Computed values

crystal & space group & system & functional & remark & result \\
\hline
NbPtCu4 & F-43m & +3.6% biaxial strain in the (001) plane, other dimensions held & PET-MAD-S 1.6 (machine-learned potential) & - & energy relative to the unstrained cell 41.73 meV/atom; mean in-plane stress, positive in tension 13.21 GPa \\
Fe3As2O8 & P-1 & +2% biaxial strain in the (001) plane, other dimensions held & HSE06 & doubtful: two programs disagree under PBEsol & energy relative to the unstrained cell 6.381 meV/atom \\
COS & R3m & +2% biaxial strain in the (10-10) plane, other dimensions held & rVV10 & - & energy relative to the unstrained cell 1.175 meV/atom; mean in-plane stress, positive in tension 0.424 GPa \\
Cu3Ti2 & I4/mmm & shear strain of +1.5% between the [001] and [100] directions & HSE06 & doubtful & energy relative to the unstrained cell 0.737 meV/atom; shear stress 1.106 GPa \\